DFT results

HfS2 (hafnium(IV) sulfide) (space group I4/m) was studied in r²SCAN, where its lowest zone-centre optic mode frequency (negative when imaginary) equals 50.88 cm^-1, its mean κ_lat (T = 300 K) equals 4.237 W/mK, its c-axis lattice thermal conductivity at 300 K equals 7.420 W/mK and its mean κ_lat of the monoisotopic crystal at T = 300 K equals 4.252 W/mK.
Within GGA-PBEsol, MgHgSn2P4 (space group I-4) (+1.6% uniaxial deformation along [001], cell otherwise fixed) is found to have a lowest zone-centre optic mode frequency (negative when imaginary) of 51.48 cm^-1.
Within PET-OMat-S (machine-learned potential), MnSiO3 (space group R-3) is found to have a lowest zone-centre optic mode frequency (negative when imaginary) of 163.1 cm^-1.
KIrS2 (space group R3m) (+3% uniaxial strain along [0001]) was studied in PET-OMAD-S+D3(BJ) (machine-learned potential), where its lowest zone-centre optic mode frequency (negative when imaginary) equals 109.2 cm^-1.
Within r²SCAN, TiAu2 (space group I4/mmm) (+2.4% uniaxial strain parallel to [100]) is found to have a lowest zone-centre optic mode frequency (negative when imaginary) of 112.7 cm^-1.
Within SevenNet-0 (machine-learned potential), HfTaNbC3 (space group Imm2) is found to have a lowest zone-centre optic mode frequency (negative when imaginary) of 81.54 cm^-1.
Cs3TaS2Se2 (space group Fmm2) was studied in PET-OMAD-S (machine-learned potential), where its lowest zone-centre optic mode frequency (negative when imaginary) equals 32.43 cm^-1.
Within GGA-PBEsol, Zr2Ti2GeSi (space group P4mm) ((001) in-plane biaxial strain of -1%) is found to have a lowest zone-centre optic mode frequency (negative when imaginary) of 134.2 cm^-1.
ScSbSe (space group P4/nmm) was studied in HISS+SOC, where its lowest zone-centre optic mode frequency (negative when imaginary) equals 48.61 cm^-1.
KTaO2 (space group P63/mmc) was studied in GGA-PBEsol, where its lowest zone-centre optic mode frequency (negative when imaginary) equals 54.29 cm^-1.
epsilon-Cu3Sn (space group Pmmn) (-3.6% biaxial strain in the (010) plane) was studied in MACE-MPA-0 (machine-learned potential), where its lowest zone-centre optic mode frequency (negative when imaginary) equals 94.32 cm^-1.
Cs4AuBr3 (space group Cmmm) was studied in GAM, where its lowest zone-centre optic mode frequency (negative when imaginary) equals 20.51 cm^-1, its ε∞ (isotropic average) equals 2.729 and its zero-frequency electronic refractive index (directional average) equals 1.652.